Simulation summary

r2SCAN run on Ba4Sn3GeO12 (space group P1) finished: average distance between Sn and its 4 nearest neighbours = 2.012 Å